DFT results

r2SCAN+rVV10 gives a bilayer of H-WSTe (S-W-Te from the bottom) on H-WSTe (Te-W-S from the bottom) with its upper layer shifted 5/12 of the cell's long diagonal from AbA AcA stacking (sites lettered from the bottom, anions in capitals, AbA BaB is at 1/3) (remark: not checked against measurements) an energy relative to AbA BaB stacking of 8.09 meV per unit cell and an interlayer spacing d (between the facing atomic planes) of 3.136 angstrom.
RPBE//rev-vdW-DF2 predicts that Ti(N(CH3)2)2Cl2 adsorbed on Si-terminated C54-TiSi2(111) precovered with 5.1 I per nm² (1.36 nm² cell) (remark: the same calculation in rev-vdW-DF2 missed its lab check on clean surfaces; it binds differently on the clean surface) has a change in adsorption energy relative to the clean surface (positive = weaker binding) of 0.61 eV.
r2SCAN ΔSCF gives an In atom (neighbours O at 2.04, 2.05, 2.07 and 2.14 Å; nearest metal Zn at 3.03 Å; 2.16 Å from the defect) at an O vacancy (charge +2; the missing O was bonded to 1 In, 1 Ga and 1 Zn; nearest metals In at 2.2 Å, Ga at 2.3 Å, Zn at 2.4 Å, Zn at 3.2 Å and Zn at 3.3 Å) in amorphous phase of In-Ga-Zn-O with 1:1:2 cation stoichiometry (remark: not checked against measurements; a learned potential made the glass; without the cell's charged background, about 0.2 eV higher per unit of positive charge) an In 3d core-level binding energy shift relative to the In average in the defect-free film of 0.84 eV.
rev-vdW-DF2 gives adsorbed HCO on Mo(321) with preadsorbed Br at 6.3 atoms/nm² (1.11 nm² cell) a minimum bond length from adsorbed-species carbon to surface molybdenum of 2.15 angstrom, a minimum bond length from adsorbed-species oxygen to surface molybdenum of 2.08 angstrom, a C–H bond length in the adsorbate of 1.10 angstrom and a C–O bond length in the adsorbate of 1.43 angstrom.